Computed values

* oxygen on a monolayer of Al on Ti(0001) at -2.5% strain: PET-MAD (a learned potential) adsorption energy of oxygen at a coverage of 1/4 ML -5.36 eV, energy of adsorption of additional oxygen from 1/4 up to 1/2 monolayer coverage -5.54 eV, E_ads(O) from 1/2 to 1 ML -6.24 eV, ν(O–surface) at 1/4 ML coverage 358 1/cm
* (10-11) GB in ruthenium decorated with C in void 1, in a supercell 2 times the size of the base cell: PET-MAD (a learned potential) segregation energy normalized by the number of defects -0.445 eV, GB energy 0.128 J m-2, grain boundary excess volume 0.238 Å
* Σ17(410) grain boundary in Cu with S in hole 1 and S for its tight atom: PET-MAD (a learned potential) segregation energy normalized by the number of defects -0.827 eV, grain boundary excess volume 1.64 Å
* insertion reaction of GaCl with the H3Si–SnH3 σ bond: HSE06 (PySCF) barrier to insertion 155.99 kJ mol⁻¹, ΔrE -25.91 kJ mol⁻¹, singlet–triplet splitting of the attacking species 345.41 kJ mol⁻¹
* O* on strained Y(0001) (ε = -4.5%): r2SCAN (our DFT code, free layers: 2, layers: 4) adsorption energy of oxygen at a coverage of 1/4 ML -6.35 eV, change in work function at a coverage of 1/4 monolayer 0.20 eV, ν(O–surface) at 1/4 ML coverage 280 1/cm
* Ga for Si in plane 2 (site 1, with 4 Si as neighbours) at a contact of amorphous Ti0.33Si0.67 on Si, sample 2: r2SCAN (VASP, unrelaxed) energy of segregation from the bulk -0.27 eV, shift in the Schottky barrier for electrons 0.343 eV
* sample 2 of Si0.5Ge0.5 contacted by amorphous Ti0.50(Si,Ge)0.50 with the Si atom at site 1 of plane 5 (adjacent to 2 Ge and 2 Si) replaced by Se: a tunnelling model on r2SCAN (VASP, relaxed) common logarithm of the specific contact resistance ρc in Ω·cm² -9.50
* In for Si in plane 2 (site 1, with 1 Ti and 4 Si as neighbours) at a contact of amorphous Ti0.50Si0.50 on Si, sample 3: a tunnelling model on r2SCAN (VASP, relaxed, spin orbit: False) common logarithm of the specific contact resistance ρc in Ω·cm² -8.70
* insertion reaction of BF with the H3Si–GeH3 σ bond: CCSD(T) (Psi4, jul-cc-pV(D+d)Z) barrier to insertion 122.27 kJ mol⁻¹, ΔrE -135.31 kJ mol⁻¹, singlet–triplet splitting of the attacking species 336.80 kJ mol⁻¹
* Σ3(111) boundary in molybdenum containing an interstitial oxygen impurity at site 1: r2SCAN meta-GGA segregation energy normalized by the number of defects -2.49 eV, GB energy -0.249 J m-2, grain boundary excess volume 0.465 Å, GB resistance-area product (RA) 0.9167 fΩ m²
* (H3C)3Si-OCF2CF3 splitting off CF3COF: OrbMol (a learned potential, on PBE0 structures) barrier height 1.525 eV, ΔE 0.074 eV
* insertion reaction of GaH with the H3Sn–NH2 σ bond: CCSD(T) at the basis limit binding energy of the pre-reaction complex 52.83 kJ mol⁻¹, barrier to insertion -1.07 kJ mol⁻¹, ΔrE -170.67 kJ mol⁻¹